Calculated properties

1. Au<sub>3</sub>In<sub>4</sub>Sn<sub>2</sub> (space group P3m1, trigonal): PET-OMat-S (machine-learned potential) lowest optical phonon frequency at Γ (imaginary shown as negative) 27.47 cm-1
2. MgCu2-type ZrZn<sub>2</sub>, -3% uniaxial strain parallel to [001]: r²SCAN density of states N(E) averaged over approximately E<sub>F</sub> ± 0.2 eV 1.156 states/eV per atom
3. BaMnPBi (space group I4/mmm, tetragonal), -3% uniaxial strain parallel to [001]: MACE-MPA-0 (machine-learned potential) (remark: not the ground state) E(ε) − E(0) 5.314 meV/atom, uniaxial stress (tension positive) -2.127 GPa
4. TiTaMo4 (space group Amm2), +2.4% uniaxial strain along [001], other dimensions held: r²SCAN density of states N(E) averaged over approximately E<sub>F</sub> ± 0.2 eV 0.659 states/eV per atom
5. BeLa<sub>3</sub>PS<sub>4</sub> (space group P-43m, cubic), -1% isotropic strain within the (001) plane: GGA-PBEsol ρ 4.372 g/cm^3, average nearest-neighbor distance 2.439 Å, minimum distance from S to its nearest neighbors 2.078 Å, distance from S to its farthest first-shell neighbor 2.078 Å, lattice strain perpendicular to the (001) planes 1.145 %
6. EuSrO<sub>2</sub> (space group P2/m, monoclinic), +1.2% uniaxial strain parallel to [001]: HSEsol maximum local spin moment 6.758 μ_B
7. WReSe4 (space group P-6m2): GGA-PBEsol net magnetization 0.04 Bohr magnetons per atom
8. Hf2Au3Ga3 (space group Amm2): GGA-PBE (remark: doubtful: it includes the strain energy of another functional's geometry) heat of formation -0.39 eV/atom